formula & system & method & remark & thermochemical threshold at 0 K [eV] \\
\hline
gas-phase dissociative ionization e⁻ + BH3(PMe3) → BH3⁺ + PMe3 + 2 e⁻ & - & r2SCAN-D4//ωB97X-D3(BJ) & not checked against measurements & 13.56 \\
Fe(CO)4⁻ + C2H4 channel of dissociative attachment to Fe(C2H4)(CO)4 in the gas phase & - & PBE0-D3(BJ)//ωB97X-D3(BJ) & not checked against measurements; the double hybrid and the other functionals disagree & -1.04 \\
O⁻ + PdBr⁺ ion-pair channel of gas-phase PdOBr under electron impact & - & r2SCAN-D4//ωB97X-D3(BJ) & not checked against measurements & 10.85 \\
gas-phase electron-impact dissociative ionization SiHF2 + e⁻ → H⁺ + SiF2 + 2e⁻ & - & ωB97M-V//ωB97X-D3(BJ) & not checked against measurements & 15.01 \\
the gas-phase ion-pair formation e⁻ + CoH2Cl → CoHCl⁺ (rearranged) + H⁻ + e⁻ & - & CCSD(T)//ωB97X-D3(BJ) & not checked against measurements; some of this molecule's thresholds have a large triples correction; a ground state's spin is unsure; a species has a lower, rearranged form & 9.01 \\
gas-phase ion-pair formation e⁻ + WEtCl5 → WCl5⁻ + C2H5⁺ + e⁻ & - & ωB97M-V//ωB97X-D3(BJ) & not checked against measurements; far from the other functionals & 5.21 \\
the gas-phase dissociative ionization e⁻ + BCl2(NH2) → BCl(NH2) + Cl⁺ + 2 e⁻ & - & ωB97M-V//ωB97X-D3(BJ) & not checked against measurements & 18.25 \\
CF2⁻ + CH2F⁺ ion-pair channel of gas-phase CH2FCF2 under electron impact & parent molecule: 1,1,2-trifluoroethyl radical & B2GP-PLYP-D3(BJ)//ωB97X-D3(BJ) & not checked against measurements & 11.21 \\
electron-attachment-induced cleavage of vapor-phase SiHI2 into neutral SiI2 and the atomic hydrogen anion & - & B2GP-PLYP-D3(BJ)//ωB97X-D3(BJ) & not checked against measurements & 1.58 \\
gas-phase dissociative ionization e⁻ + Si(nBu)F2 → SiF2 + nBu⁺ (rearranged) + 2 e⁻ & - & PBE0-D3(BJ)//ωB97X-D3(BJ) & not checked against measurements & 8.82 \\
dissociative ionization of gaseous Ni(CO) to Ni + CO⁺ + 2 e⁻ by electron impact & - & CCSD(T)//ωB97X-D3(BJ) & not checked against measurements; some of this molecule's thresholds have a large triples correction & 16.01 \\
gas-phase dissociative ionization e⁻ + Ru(allyl)I(CO)3 → RuI(CO)3⁺ + allyl + 2 e⁻ & - & ωB97M-V//ωB97X-D3(BJ) & not checked against measurements & 10.47 \\
gas-phase ion-pair formation e⁻ + MoOCl(NEt2) → MoO(NEt2)⁺ (rearranged) + Cl⁻ + e⁻ & - & B2GP-PLYP-D3(BJ)//ωB97X-D3(BJ) & not checked against measurements; a ground state's spin is unsure & 7.59 \\
the gas-phase dissociative electron attachment e⁻ + OsS3 → OsS2 + S⁻ & - & PBE0-D3(BJ)//ωB97X-D3(BJ) & not checked against measurements & 2.78 \\
gas-phase electron-impact dissociative ionization HNCO + e⁻ → H⁺ + NCO + 2e⁻ & parent molecule: isocyanic acid & r2SCAN-D4//ωB97X-D3(BJ) & - & 18.22 \\
Ta(NH2)4⁻ + NH2 channel of dissociative attachment to Ta(NH2)5 in the gas phase & - & r2SCAN-D4//ωB97X-D3(BJ) & not checked against measurements & 3.87 \\
the gas-phase dissociative ionization e⁻ + RuOCl → RuO⁺ + Cl + 2 e⁻ & - & r2SCAN-D4//ωB97X-D3(BJ) & not checked against measurements; a ground state's spin is unsure & 12.86 \\
gas-phase dissociative ionization e⁻ + Mo(O)MeCl → MoOCl + CH3⁺ + 2 e⁻ & - & r2SCAN-D4//ωB97X-D3(BJ) & not checked against measurements & 12.82 \\
gas-phase dissociative ionization e⁻ + Nb(NtBu)Br3 → Nb(NtBu)Br2 + Br⁺ + 2 e⁻ & - & PBE0-D3(BJ)//ωB97X-D3(BJ) & not checked against measurements & 15.68 \\
the gas-phase dissociative ionization e⁻ + AlCl2(OEt) → AlCl2⁺ + OEt + 2 e⁻ & - & B2GP-PLYP-D3(BJ)//ωB97X-D3(BJ) & not checked against measurements; a structure keeps a stray imaginary mode & 12.67 \\
neutral loss of OH on electron ionization of gaseous GeCl(OH) (products: GeCl⁺ + OH + 2 e⁻) & - & B2GP-PLYP-D3(BJ)//ωB97X-D3(BJ) & not checked against measurements & 11.79 \\
gas-phase dissociative ionization e⁻ + RuCp(CO) → RuCp + CO⁺ + 2 e⁻ & - & PBE0-D3(BJ)//ωB97X-D3(BJ) & not checked against measurements & 16.49 \\
gas-phase dissociative electron attachment e⁻ + Al(iBu)3 → Al(iBu)2⁻ + iBu & - & r2SCAN-D4//ωB97X-D3(BJ) & not checked against measurements & 2.15 \\
the gas-phase dissociative ionization e⁻ + AcOEt → CH3CH2OCO⁺ + CH3 + 2 e⁻ & parent molecule: ethyl acetate & CCSD(T)//ωB97X-D3(BJ) & - & 11.00 \\